We ran r²SCAN+rVV10 on UAc2Rb3Te6 in C2/m, #12 and found that its nearest-neighbour U–Te distance is 3.22 Å, its nearest-neighbour Ac–Te distance is 3.33 Å and its nearest-neighbour Rb–Te distance is 3.64 Å.

We ran r²SCAN on BiCaF5 in P2_1/c, #14 and found that its nearest-neighbour Bi–F distance is 2.16 Å and its nearest-neighbour Ca–F distance is 2.27 Å.

When CdYKTe3 in Cmcm, #63 is calculated with r²SCAN+rVV10, the nearest-neighbour Cd–Te distance is 2.78 Å, the nearest-neighbour Y–Te distance is 3.11 Å and the nearest-neighbour K–Te distance is 3.54 Å.

When K5CrO4F2 in Amm2 is calculated with r²SCAN+U, the nearest-neighbour Cr–O distance is 1.71 Å, the nearest-neighbour K–F distance is 2.59 Å and the nearest-neighbour K–O distance is 2.59 Å.

When ZrHfS in P3m1, #156 is calculated with r²SCAN, the nearest-neighbour Hf–S distance is 2.58 Å and the nearest-neighbour Zr–S distance is 2.60 Å.

We ran r²SCAN+rVV10 on HgTl2Cl2F2 in I4/mmm, #139 and found that its nearest-neighbour Hg–F distance is 2.33 Å, its nearest-neighbour Hg–Cl distance is 2.53 Å and its nearest-neighbour Tl–F distance is 2.98 Å.

We ran r²SCAN on BaY2Mg3 in P4/mmm and found that its nearest-neighbour Y–Mg distance is 3.30 Å and its nearest-neighbour Ba–Mg distance is 3.77 Å.

When PtWTi2 in P4/mmm, #123 is calculated with r²SCAN, the nearest-neighbour Ti–W distance is 2.71 Å and the nearest-neighbour Ti–Pt distance is 2.75 Å.